TaMoSi2C4 in P3m1, No. 156 by HSE06 → formation energy per atom 0.23 eV atom⁻¹
IrCu15 in P-6m2, No. 187 by PBEsol → calculated energy gap 0.00 eV
Ti3GaN2 in P63/mmc, No. 194, 10 GPa by HISS → calculated energy gap 0.00 eV
MgSn3C4N8 in R-3m, No. 166, at the lattice parameters of MgZn3C4N8 by LDA → calculated energy gap 0.00 eV
Zn2Bi2O7 in C2/m by r²SCAN → V/N 14.6 Å³ per atom
IrCo4 in C2/m, No. 12, -1.6% axial strain in the [100] direction by PBEsol → d_max from Co to its first coordination shell 2.597 angstrom, mean transverse strain ε_trans 0.349 %
C6H4Br2O2S in Pc, No. 7, under biaxial strain of +1% in the (001) plane by rVV10 (remark: doubtful) → direction-averaged hole mass m_h (harmonic mean) 3.777 m_0
TaMo6 in Fmmm, No. 69 by HISS (remark: doubtful) → energy relative to the I4/mmm phase 71.26 meV per atom
Pb4CdS2Te3 in Cm, No. 8, 1 GPa by r²SCAN → CBM effective mass 0.24 m_0
Cu4Al3 in Immm by PET-MAD-S 1.6 (machine-learned potential) → formation energy per atom -0.16 eV atom⁻¹
Cu7Sn3 in C2/m, No. 12, -1.5% axial strain in the [001] direction by r²SCAN → V/N 14.8 Å³ per atom
Sr2Co3O5 in Cmmm by LDA → net spin moment 0.61 μB/atom
RhCo2Ni9 in P4/mmm, No. 123 by PBEsol → net spin moment 0.83 μB/atom
Ba3SrFe2Se9 in P3m1, No. 156 by LDA+U (remark: not the ground state) → calculated energy gap 0.00 eV
Pd5Ag in C2/m, -2% biaxial strain in the (001) plane by EAM (force field) → energy relative to the unstrained structure 11.07 meV per atom, average in-plane stress (tensile positive) -6.272 GPa
IrAgS4 in P2/m by HSE06 → calculated lowest direct bandgap 1.087 eV
Ca2Rh in I4/mcm, No. 140 by HSE06 → formation energy per atom -0.38 eV atom⁻¹
Hg5ZnSe5Te in P3 by r²SCAN → formation energy per atom -0.31 eV atom⁻¹
Si5C2Sn3 in Cm by SevenNet-0 (machine-learned potential) (remark: without LO-TO splitting) → highest optical phonon frequency at Γ 905 cm⁻¹
Ti3TaTl2C2 in P3m1, No. 156, 4.5 GPa by PBEsol → density of electronic states g(E) within roughly 0.2 eV on either side of the Fermi level 0.358 states/eV per atom
BaCrPO6 in P312, No. 149, at the lattice parameters of BaMoPO6 by PBEsol → calculated energy gap 0.21 eV
Zr2TiSn2Se10 in P3m1 by MVS (remark: doubtful) → CBM effective mass 1.13 m_0
Cd2Zn4Se3Te3 in P3m1 by Stillinger-Weber (force field) (remark: without LO-TO splitting) → highest optical phonon frequency at Γ 310 cm⁻¹
ordered In0.25Al0.75As0.5P0.5 in P3m1, No. 156 by r²SCAN → V/N 22.9 Å³ per atom